We ran LAK on r2SCAN geometries on an O atom (bonded to 1 In, 1 Ga and 1 Zn; 2.64 Å from the defect) at interstitial H (charge -1; as a hydroxyl; nearest metals Ga at 2.4 Å, Zn at 2.8 Å, In at 2.9 Å, Ga at 3.0 Å and Ga at 3.2 Å) in low-density a-InGaZnO4 model with ρ = 5.24 g·cm⁻³ (remark: such values missed their lab check; a learned potential made the glass; it may ionize in a larger cell; metals trap two of the electrons, and in HSE06 such forms are almost never as stable as charge +1; includes a lasting rearrangement of the glass) and found that its ¹⁷O quadrupole coupling constant (C_Q) is 4.37 MHz.
When AlMe2Cl adsorbed on α-cristobalite SiO2(101) with 4.9 single silanols per nm² (associative (non-dissociative) adsorption at 0.61 nm⁻²) is calculated with RPA+rSE@PBEsol//r2SCAN+rVV10 (remark: not checked against measurements; counts from the monomer, though the vapour can be largely dimers), the adsorption energy, defined as E(adsorbate/surface) − E(surface) − E(free adsorbate) is -1.35 eV.